Computed values

1. LaRuFeSi2 (I-4m2), (100) surface, 4.1 Å film: MACE-MPA-0 (machine-learned potential) surface energy per unit area 1.65 J m-2
2. Cr2Fe (Fmmm), (001) surface, 11.9 Å film: r2SCAN meta-GGA (remark: doubtful: the cells may be in different spin or electronic states, so their differences needn't come from the stated change) E_vac − E_F 5.18 eV
3. ZnZr4Hf (#123): DFT (PBEsol) cell volume per atom 20.7 Å3/atom
4. SnWS2Se2 (#187): DFT-LDA electronic density of states near the Fermi level (within about 0.4 eV) 0.332 states/eV per atom
5. VZrHfS6 (#146), neutral vanadium-site vacancy, 36 atoms per supercell: rVV10 electronic density of states near the Fermi level (within about 0.4 eV) 0.393 states/eV per atom, net spin magnetic moment per cell 0.000 Bohr magnetons, largest on-site spin moment 0.000 Bohr magnetons
6. Cd6GdLa (#187): MACE-MPA-0 (machine-learned potential) cell volume per atom 25.8 Å3/atom
7. Al5Cu7Zr (#8): DFT (PBEsol) electronic density of states near the Fermi level (within about 0.4 eV) 0.298 states/eV per atom
8. Cu2Ba3O6 (101) surface (#139), 11.5 Å thin film: vdW-DF-cx (remark: doubtful: it includes the strain energy of another functional's geometry) surface energy per unit area 0.97 J m-2
9. InMg3O (#221): SevenNet-0 (machine-learned potential) K_0 48 GPa
10. Mg2NiGa3, (010) film, about 8 Å thick (on the ordered crystal's own axes): HSE06 hybrid DFT (remark: doubtful) electronic density of states near the Fermi level (within about 0.2 eV) 0.308 states/eV per atom
11. ordered W0.5Mo0.5Al (110) surface (#99), 4.6 Å thin film: HSE06 hybrid DFT (remark: doubtful: it includes the strain energy of another functional's geometry) surface energy per unit area 1.92 J m-2
12. ordered Hf0.5Ti0.5O2 (#109): DFT-LDA cell volume per atom 11.1 Å3/atom